Simulation summary

Hf$_{2}$CO (P4/nmm) by DFT (LDA) → density of states within about 0.2 eV of the Fermi level 0.317 states/eV per atom
Pt$_{2}$B (Fm$\bar{3}$m) by DFT (LDA) → density of states within about 0.2 eV of the Fermi level 0.236 states/eV per atom, mean Fermi velocity 11.52 10⁵ m/s, energy relative to the Pnnm structure 29.15 meV/atom
MoPt$_{2}$ (Immm), -0.8% biaxial strain in the (100) plane by DFT-r2SCAN → density of states within about 0.2 eV of the Fermi level 0.598 states/eV per atom, mean Fermi velocity 5.420 10⁵ m/s, energy relative to the unstrained cell 3.402 meV/atom, mean in-plane stress, positive in tension -4.574 GPa
CeFeGe$_{3}$ (I4mm), at 5 GPa by DFT-r2SCAN (remark: doubtful: the average over energy may be far from the value at the Fermi level itself, and can even change the other way) → density of states within about 0.2 eV of the Fermi level 0.762 states/eV per atom
ordered LiMg$_{0.5}$Zn$_{0.5}$ (Fm$\bar{3}$m) by HSE12s → density of states within about 0.2 eV of the Fermi level 0.331 states/eV per atom, mean Fermi velocity 10.48 10⁵ m/s, shear modulus (Hill average) 17.02 GPa, Young's modulus (Hill average) 42.81 GPa, elastic constant C11 37.34 GPa, elastic constant C12 25.49 GPa
ZrNb$_{2}$C$_{2}$ (R$\bar{3}$m) by BEEF-vdW → density of states within about 0.2 eV of the Fermi level 0.294 states/eV per atom
Mg$_{2}$YNi$_{2}$ (I4/mmm) by HISS → density of states within about 0.2 eV of the Fermi level 0.430 states/eV per atom
rock-salt InSe (Fm-3m) by TPSS → density of states within about 0.2 eV of the Fermi level 0.515 states/eV per atom, mean Fermi velocity 8.138 10⁵ m/s
Hf$_{3}$Ru$_{2}$Ir (P4/mmm) by DFT-r2SCAN → density of states within about 0.2 eV of the Fermi level 0.454 states/eV per atom, Drude plasma energy (mean over directions) 4.566 eV, Drude plasma energy (in the basal plane) 4.930 eV, Drude plasma energy (along c) 3.731 eV, resistivity times mean free path, ρλ (mean over directions) 14.28 10⁻¹⁶ Ω m², resistivity times mean free path, ρλ (in the basal plane) 12.24 10⁻¹⁶ Ω m²
Sn2GePb5 (Pm) by HLE17 → density of states within about 0.2 eV of the Fermi level 0.212 states/eV per atom
BaCrF$_{6}$ (R$\bar{3}$) by vdW-DF-C09 → density of states within about 0.2 eV of the Fermi level 1.002 states/eV per atom, spin polarisation near the Fermi level 100 %, largest spin moment on one atom 1.819 μB
Al$_{4}$Sb$_{3}$Se (Pmm2), on the lattice of Sc4Sb3Se by DFT-HSE06 → density of states within about 0.2 eV of the Fermi level 0.313 states/eV per atom
Ag$_{4}$Pt$_{2}$GaGe (P$\bar{6}$m2) by BLYP → density of states within about 0.2 eV of the Fermi level 0.421 states/eV per atom
Ti2TaSi6 (C222) by DFT (LDA) → density of states within about 0.2 eV of the Fermi level 0.304 states/eV per atom
Ti$_{3}$Ru$_{5}$ (P$\bar{6}$m2), on the lattice of Mo3Ru5 by r²SCAN-L → density of states within about 0.2 eV of the Fermi level 1.131 states/eV per atom
rhombohedral Ni$_{3}$S$_{2}$ by DFT-PBEsol → density of states within about 0.2 eV of the Fermi level 0.377 states/eV per atom
Pd$_{2}$In$_{3}$ (P$\bar{3}$m1), +1.2% uniaxial strain along [0001] by DFT (LDA) → density of states within about 0.2 eV of the Fermi level 0.306 states/eV per atom
HfAlC2 (P4/mmm), -2.4% uniaxial strain along [001] by SCAN → density of states within about 0.2 eV of the Fermi level 0.561 states/eV per atom, mean Fermi velocity 4.769 10⁵ m/s, energy relative to the unstrained cell 6.443 meV/atom, uniaxial stress, positive in tension -7.814 GPa
Ti$_{3}$Cu$_{4}$Ga$_{2}$ (P$\bar{6}$2m) by HSE12s → density of states within about 0.2 eV of the Fermi level 0.370 states/eV per atom
Ca$_{3}$Ag$_{2}$Ga (Cmmm) by WC → density of states within about 0.2 eV of the Fermi level 0.552 states/eV per atom
PtCd$_{3}$ (P4/mmm), on the lattice of PtAu3 by BEEF-vdW → density of states within about 0.2 eV of the Fermi level 0.323 states/eV per atom
NbNi (P4/nmm) by WC → density of states within about 0.2 eV of the Fermi level 0.757 states/eV per atom, mean Fermi velocity 3.391 10⁵ m/s
Mg$_{4}$IrPdGe$_{2}$ (P$\bar{6}$m2) by optB88-vdW → density of states within about 0.2 eV of the Fermi level 0.182 states/eV per atom
Y$_{3}$Au$_{2}$Ga (P4/mmm), +1.5% uniaxial strain along [100] by DFT-HSE06 → density of states within about 0.2 eV of the Fermi level 0.441 states/eV per atom, energy relative to the unstrained cell 1.357 meV/atom, uniaxial stress, positive in tension 1.243 GPa
Mg$_{4}$Rh$_{3}$Ni (R$\bar{3}$m) by HSEsol → density of states within about 0.2 eV of the Fermi level 0.351 states/eV per atom
CdCN$_{2}$ (R$\bar{3}$m) by r²SCAN+SOC → density of states within about 0.2 eV of the Fermi level 0.135 states/eV per atom
ordered Zr$_{0.5}$Ti$_{0.5}$Te$_{2}$ (P2/m), +5.4% shear strain between [010] and [100] by vdW-DF3-opt1 → density of states within about 0.2 eV of the Fermi level 0.364 states/eV per atom, energy relative to the unstrained cell 5.383 meV/atom, shear stress 1.122 GPa
Ta5Pd2 (I4/mmm), +2.4% biaxial strain in the (001) plane, other dimensions held by DFT-PBEsol → density of states within about 0.2 eV of the Fermi level 0.887 states/eV per atom, energy relative to the unstrained cell 27.57 meV/atom, mean in-plane stress, positive in tension 10.20 GPa
YAuIn$_{5}$ (P4/mmm) by DFT-HSE06 → density of states within about 0.2 eV of the Fermi level 0.343 states/eV per atom
AgIn2NiBiSb (C2), at 8 GPa by GAM → density of states within about 0.2 eV of the Fermi level 0.452 states/eV per atom
Ru$_{4}$CuAl$_{5}$ (P$\bar{6}$m2) by DFT-PBEsol → density of states within about 0.2 eV of the Fermi level 0.498 states/eV per atom, shear modulus (Hill average) 99.91 GPa, Young's modulus (Hill average) 253.2 GPa, elastic constant C11 291.5 GPa, elastic constant C12 97.04 GPa, elastic constant C13 132.9 GPa
Zr$_{2}$InAlC (P4/mmm) by DFT (LDA) → density of states within about 0.2 eV of the Fermi level 0.623 states/eV per atom